Computed values

compound & symmetry & case & method & remark & result \\
\hline
Si0.5Ge0.5(100) with all dimers as OH–Si–Ge–H, alternating in orientation along the row & - & surface Si atom (bonded to H, Si and 2 Ge; 1.6 Å below the adsorbate-free surface's top heavy atom) beside reacted SiHMe3 (split into C3H10OSi (with OH from the slab, with no bond to the surface) and H (on Si)), coverage 0.82 per nm² & r2SCAN on r2SCAN+rVV10 geometries & one random arrangement of the alloy; other products may be lower & ground-state QTAIM charge of Si 0.86 e; final-state Bader charge of Si, including the core-hole charge -0.26 e \\
nickel monoaluminide & Pm-3m & one He atom captured by the Al monovacancy, He next to 7 Al and 7 Ni, one Ni atom moved from its own site to a site of Al, including the vacancy's formation, He taken from He gas, removed Al referred to the pure element & DFT (r2SCAN) & not checked against measurements & heat of solution without zero-point correction 4.27 eV; ZPE-corrected solution energy 4.36 eV \\
rutile GeO2 & P42/mnm & Ru on Ge's site, charge 0, spin 1, about D2h symmetry, nucleus: O with 2 Ge at 1.88 Å and 1 Ru at 1.95 Å, 1.95 Å from the atom with the most spin, mean of 2 alike & DD-PBE0 on HSE06 geometries & - & ¹⁷O Fermi contact term 0.31 MHz; uniaxial hyperfine constant b of the oxygen-17 nucleus (A∥ = a + 2b) -4.76 MHz; nuclear quadrupole coupling constant of ¹⁷O 7.27 MHz; Voronoi spin population of the atom 0.080 electrons \\
a-InZnO (In:Zn = 1:2) & - & O atom (bonded to 1 In and 4 Zn; to 1 In and 3 Zn without the defect; 3.97 Å from the defect) at an O vacancy (charge +2; the missing O was bonded to 2 In and 2 Zn; nearest metals Zn at 2.2 Å, Zn at 2.7 Å, In at 2.8 Å, In at 3.0 Å and Zn at 3.1 Å) & DFT (r2SCAN) & such values missed their lab check; a learned potential made the glass & ¹⁷O quadrupole coupling C_Q (eQV_zz/h) -1.37 MHz; asymmetry parameter of the nuclear quadrupole interaction 0.50 \\
out-diffusion of O toward the Ru/Si-terminated RuSi(110) surface (CsCl type) & - & the most weakly bound atom of an adsorbed layer of 9.6 O atoms/nm² (7 per cell), with the others left on the surface, from its most stable site 2.15 to 4.3 Å deep to that up to 2.15 Å deep & r2SCAN+rVV10 on rescaled rev-vdW-DF2 geometries & not checked against measurements; the layer reconstructs the surface, and other reconstructions may be lower; a whole plane shifted sideways, so it may depend on the slab's size; the saddle leads to a state with another adatom moved; not the effective barrier, as the route passes a lower minimum that would trap the atom & energy of the saddle point relative to the starting site, without zero-point energy 0.72 eV \\
uncovered (0001) face of titanium & - & Si atom (in SiH3; bonded to 3 H, and to 3 Ti of the surface) of the adsorbed product of the step SiH4 → SiH3* + H*, coverage 0.84 per nm² & RPBE ΔSCF on r2SCAN+rVV10 geometries & its lab check passed, but had no case like this; the product may have lower forms & binding energy of the Si 2p3/2 photoemission line (zero at the Fermi level, calibrated using one measured line) 99.46 eV \\
GaN(0001), with three F for every four top Ga atoms, after adsorbing 7.6 HF per nm² & - & 1.05 nm² cell & r2SCAN+rVV10 & a rebuilt layer, which a real surface needn't reach; the polar slab has an unscreened field & Bader charge state (average net charge) of newly added H attached to 1 N 0.43 e; mean length of the H-N bonds formed by added H with N coordination number 1 1.022 Å \\
the gas-phase silylation Pt(CH3)2(cod) + Si2Cl6 → Pt(SiCl3)(CH3)(cod) + SiCl3CH3 & - & cod: 1,5-cyclooctadiene & ωB97X-D3(BJ) & - & entropy change of the reaction at 298 K and 1 bar 5.5 J/(mol K); ΔZPE of reaction 1.4 kJ/mol \\
the reaction SiCl2I2* → SiClI2* + Cl* on Si-terminated ZrSi2(021) (axes c < a < b) & - & - & r2SCAN+rVV10//rev-vdW-DF2 & the same calculation in rev-vdW-DF2 missed its lab check; the path may rise further; only an estimate, as no saddle converged & activation energy from the adsorbed reactant 0.15 eV; transition-state energy referenced to the vapour-phase reactant -0.47 eV \\
V_O defect in the interface region of Al2O3 on In0.5Ga0.5As(110) & - & 0.3 Å into the amorphous Al2O3 from interface 1, the upper (110) face of In0.5Ga0.5As against Al2O3 & hybrid DFT (HSE06) & one site in one model; shallow levels aren't counted; includes a wider rearrangement of the stack & defect charge q stable over the whole In0.5Ga0.5As bandgap 0.00 e \\
Sn–O bond cleavage in SnF3-OSn(OH)3 (a cluster model of SnO2) by OH⁻ in aqueous solution & - & 3 further explicit waters, etchant at 1 mol/L, hydrolysis & LC-ωPBE-D3(BJ)/SMD//B3LYP-D4 & this method missed its lab check; includes the metal's uptake of water; the metal may hold too few waters; forms with a further bridge, which can be much lower, were left out & Gibbs energy change ΔG for forming the prereaction complex from the separated reactants at 25 °C -240.0 kJ/mol; transition-state Gibbs energy with respect to the separated reactants (Sn–O scission, 25 °C) -166.8 kJ/mol; Gibbs free energy change from the separated reactants to the product complex at 25 °C -198.9 kJ/mol \\
the aqueous cleavage of the Si-Si bond of SiH2(SiH3)-SiH3 (a cluster model of silicon) by F⁻ & - & 4 further explicit waters, etchant at 1 mol/L, associative path & ωB97M-V/SMD//B3LYP-D4 & this method missed its lab check & Gibbs energy of activation at 25 °C taken as the largest increase from the reactants or any preceding minimum 102.8 kJ/mol; log10 of the Eyring rate constant per bond (s⁻¹) at 25 °C and 1 M etchant -5.2; dilute-limit log k at 25 °C (k = second-order Eyring rate constant per bond in M⁻¹ s⁻¹) -5.2 \\
non-crystalline In–Ga–Zn oxide with [In]:[Ga]:[Zn] = 4:1:1 & - & O atom (bonded to 2 In and 2 Ga at 1.84 to 2.48 Å), defect-free, quenched sample 7 & DFT (r2SCAN) & such values missed their lab check; a learned potential made the glass & ¹⁷O quadrupole coupling C_Q (eQV_zz/h) -3.80 MHz; asymmetry parameter of the nuclear quadrupole interaction 0.50 \\
TiF4(ads) → TiF3(ads) + F(ads) on TiSi2(111) (C54 phase, Si termination, Cl precoverage 10.3 nm⁻²) & - & 1.36 nm² cell & harmonic transition-state theory on optB88-vdW//rev-vdW-DF2 & the same calculation in rev-vdW-DF2 missed its lab check on clean surfaces' barriers; the surface itself rearranges; the layer rearranges into a lower form than its reference; counts from the reactant's rearranged layer; the top may be too high, as its layer is in a higher form than the reactant's; may include a further rebuilding of the surface; a lower path, on which other bonds change too, may exist; only an estimate, as no saddle converged; may be too fast, as any rise to the separated fragments isn't counted & log10 of the rate constant of the forward reaction in s⁻¹ at 200 °C -16.1; log10 of the rate constant of the forward reaction in s⁻¹ at 300 °C -11.4; log10 of the rate constant of the forward reaction in s⁻¹ at 400 °C -8.0 \\
Pt interstitial in a-Si3N4 & - & charge 0, mean over cells & DFT (r2SCAN) & a learned potential made the glass; the guest binds to a flaw of the glass in some cells & Bader charge on the platinum (Pt) atom before migration -0.34 e; total magnetization at the starting point of the migration path 0.0 Bohr magnetons; distance between Pt and the closest neighboring atom in the initial configuration for migration 2.04 Å; host strain energy at the start of the migration path 1.78 eV \\
a-InGaO (In:Ga = 1:5) & - & Ga atom (bonded to 4 O; 3.96 Å from the defect) at an O vacancy (charge 0; the missing O was bonded to 1 In and 2 Ga; nearest metals Ga at 1.3 Å, Ga at 1.4 Å, In at 2.6 Å, Ga at 3.3 Å and In at 3.7 Å) & DFT (r2SCAN) & such values missed their lab check; a learned potential made the glass; the sign means little, as η is near 1 & C_Q(⁷¹Ga) 15.4 MHz; asymmetry parameter of the nuclear quadrupole interaction 0.91 \\
H-covered Si(111) with one adatom bound to each topmost Si & - & etch step (*Si)3SiBr + H2O(g) → (*Si)2SiBr(OH) + *SiH (H2O breaking the Si-Si back bond), 1.15 nm² cell & r2SCAN+rVV10 & its k-points omit Γ, so the gap may be too wide & pre-reaction highest occupied energy level of the slab with respect to vacuum -5.25 eV; lowest unoccupied level of the slab relative to the vacuum level before reaction -3.82 eV; highest occupied orbital energy ε_HOMO of the slab relative to E_vac (post-step, any volatile product removed) -5.13 eV; slab LUMO energy vs. vacuum after reaction, with any gas-phase product removed -3.64 eV \\
β-Si3N4 (0001) facet functionalized with NH2 at 6.0/nm² and NH at 6.0/nm² & - & C atom (in a molecule with no bond to the surface; bonded to 2 H, C and Si) of intact adsorbed Si(nPr)(OMe)3, coverage 0.67 per nm² & r2SCAN on r2SCAN+rVV10 geometries & - & ground-state QTAIM charge of C -0.74 e; final-state Bader charge of C, including the core-hole charge -1.40 e; adsorbate's uptake of Bader electrons in response to core ionisation (overstates the charge transfer) 0.05 \\
AlTa2C & P63/mmc & interstitial lithium diffusion & DFT (r2SCAN) & - & m_Li, lowest-energy state 0 Bohr magnetons; relaxation volume in the lowest-energy state 7.0 Å3; nearest lithium-aluminum separation in the lowest-energy state 2.18 Å; nearest lithium-tantalum separation in the lowest-energy state 2.81 Å \\
ScAl & Pm-3m & free-standing 0.72 nm thick (110) film, 3 atomic layers & DFT (r2SCAN) & - & separation of atomic planes 1 and 2 from the top after relaxation 2.440 Å; separation of atomic planes 2 and 3 from the top after relaxation 2.440 Å \\
monoclinic hafnium oxide & - & tungsten-magnesium pair (WHf–MgHf), charge -1, spin 1/2, about C1 symmetry, nucleus: Mg with 7 O at 2.04 to 2.46 Å, part of the defect, 3.19 Å from the atom with the most spin & hybrid DFT (HSE06) & the isotropic part lacks core polarization & ²⁵Mg A-tensor eigenvalue closest to zero -1.54 MHz; principal value of A(²⁵Mg) with the second-largest magnitude -1.55 MHz; principal value of A(²⁵Mg) with the greatest magnitude -2.10 MHz \\
NH3/D0_23-ZrAl3(110) (Al-terminated) & - & - & r2SCAN+rVV10//rev-vdW-DF2 & the same calculation in rev-vdW-DF2 missed its lab check on binding energies & Gibbs adsorption energy within the harmonic approximation at 200 °C and 10 Pa 0.07 eV; Gibbs adsorption energy within the harmonic approximation at 300 °C and 10 Pa 0.28 eV; Gibbs adsorption energy within the harmonic approximation at 400 °C and 10 Pa 0.48 eV \\
product complex of the gas-phase ligand exchange Nb((CH3)3CN)(N(CH3)2)3 + AlH(CH3)2 → NbH((CH3)3CN)(N(CH3)2)2 + Al(N(CH3)2)(CH3)2 & - & singlet & ωB97X-D3(BJ) & - & ΔS(298 K, 1 bar) relative to separated reactants -223.6 J/(mol K); N–Al distance for the extra bond between the two reactants 1.94 Å; bond order (Mayer) of the additional N···Al bonding interaction between the reactants 0.56; q_Hirshfeld (first reactant fragment) 0.21 e \\
hydrogen-passivated germanium (001) surface with 2×1 periodicity & - & reaction Si3H8(g) + H* → Si2H5* + SiH4(g) (exchange with a surface group; the molecule's Si atom gives one of its own H atoms to the leaving group, and takes the surface's) at a surface Sn atom next to Ge, 2.56 nm² cell & transition-state theory on rev-vdW-DF2//r2SCAN+rVV10 & not checked against measurements; a lower path may exist & log10 of the gas-surface reaction rate in s⁻¹ per free site at a reactant gas pressure of 1 Torr and 300 °C -9.6; log10 of the gas-surface reaction rate in s⁻¹ per free site at a reactant gas pressure of 1 Torr and 400 °C -7.9; log10 of the gas-surface reaction rate in s⁻¹ per free site at a reactant gas pressure of 1 Torr and 500 °C -6.7; lg(k/s⁻¹), adsorbed state → TS, at 300 °C -0.9; lg(k/s⁻¹), adsorbed state → TS, at 400 °C 1.2; lg(k/s⁻¹), adsorbed state → TS, at 500 °C 2.8 \\